Formula	Case	Method	Remark	Energy of solution per In ion, bixbyite In$_2$O$_3$ taken up, monoclinic HfO$_2$ given off [eV per In]
free-standing HfO$_2$ slab (parent phase: monoclinic P21/c, orientation: (001), cation layers: 6)	2×1 cell, bare, 2 In and 1 V_O per 53 Å² cell with In substituted for Hf, dopants in the outermost cation layer	one-shot HSE06 on r²SCAN+rVV10 orbitals and geometries	not checked against measurements	0.008